First-principles data

compound  system  functional  remark  quadrupole coupling C_Q of ⁷¹Ga [MHz]
indium gallium oxide (amorphous, 1 In per 5 Ga)  Ga atom (bonded to 4 O; 2.86 Å from the defect) at interstitial H (charge +1; as a hydroxyl; nearest metals Ga at 2.3 Å, In at 2.4 Å, Ga at 2.5 Å, In at 2.7 Å and Ga at 2.8 Å)  HSE06 on r2SCAN geometries  such values missed their lab check; a learned potential made the glass  -17.3